DFT (PBEsol) gives ZrRu3C [Pm-3m] a density of states N(E) averaged over approximately EF ± 0.2 eV of 0.292 states/eV per atom. DFT (PBEsol) predicts that HfSi3O8 [C2/m] (+0.75% shear strain between [010] and [100]) has an avg. NN distance rNN of 1.808 angstrom, a shortest O–neighbor distance in the first coordination shell of 1.757 angstrom and a maximum first-shell bond length around oxygen of 1.903 angstrom. rev-vdW-DF2 gives PtPdSe4 [P21/c] (+1% strain applied along the [001] axis) a maximum first-shell bond length around platinum of 2.468 angstrom and an average strain perpendicular to the loading direction of -0.388 %. DFT-LDA gives InCuSe [Cmme] a calculated E_gap of 0.00 eV. DFT (PBEsol) predicts that YScAs2 [P4/mmm] has a bulk elastic modulus of 86 GPa. DFT-LDA predicts that NaLiCl2 [P4/mmm] has a direction-averaged hole mass mh (harmonic mean) of 1.091 m_0. DFT (PBEsol) predicts that SbTaN2O [Fmmm] (remark: doubtful: the gap is so narrow that the bands may be inverted) has a direction-averaged hole mass mh (harmonic mean) of 0.127 m_0. r2SCAN+D3(BJ) predicts that In4AlSb5 [R3m] (remark: doubtful: it includes the strain energy of another functional's geometry) has an E_form of -0.20 eV/atom.